First-principles data

compound	symmetry	method	electron band mass [m_e]
HfGe₃Si₂N₈	Pm	LDA	0.36